DFT results

Compound	Symmetry	Theory	Bulk modulus B0 [GPa]
Hf-Fe-Al compound HfFeAl	Imma, #74	DFT (r2SCAN)	136
Sr-Y-Rh compound SrYRh2	Pmmn, #59	DFT (PBEsol)	43
Mg6Ni16P7	Fm-3m	DFT (r2SCAN)	173
Cs8In2Na2OS7	P1, #1	r2SCAN+rVV10	22
orthorhombic lanthanum yttrium oxide	-	DFT (r2SCAN)	144
silver cadmium oxide (Ag15Cd4O20)	R3, #146	DFT (r2SCAN)	136
OSiZr	P4/nmm, #129	DFT (PBEsol)	186
Al3IrTe6	P-31c	r2SCAN+rVV10	13
Nd-Mg-Ni compound NdMg2Ni	Cmcm, #63	DFT (r2SCAN)	57
BaLaOs2SSnZr3	P4/nmm, #129	DFT (PBEsol)	86
Bi2MnO14Se2Te	P-31c, #163	r2SCAN+rVV10	50
Zr11Rh4B25	P-3m1	DFT (r2SCAN)	240
La-Rh-Ir compound La6RhIr2	C2/c, #15	DFT (r2SCAN)	29
iridium bismuth antimonide (IrBiSb)	P21/c, #14	DFT (r2SCAN)	115
magnesium aluminum oxide (Mg3Al14O24)	P-3m1, #164	DFT (r2SCAN)	188
lead cadmium sulfide (Pb2CdS3)	P-3m1, #164	r2SCAN+rVV10	68
magnesium cobalt iridium boride (Mg2CoIr5B2)	P4/mbm, #127	DFT (r2SCAN)	236
Pt-Ag-Sn compound Pt3AgSn4	P-3m1, #164	DFT (r2SCAN)	110
BaSiTeO6	P312	r2SCAN+rVV10	120
GePdSb	P21/c, #14	DFT (r2SCAN)	101
Gd6MoO12	R-3	DFT (r2SCAN)	149
Ba31NO31Y	C2/m, #12	DFT (PBEsol)	75
Cu2HgSeSnTe3	Cm, #8	r2SCAN+rVV10	54
AgCdZnAlS4	I-4	r2SCAN+rVV10	73